Computed values

tetragonal CuAlSiSe₄ (space group I-4, tetragonal)
functional: r²SCAN
net magnetization: 0.00 μB/atom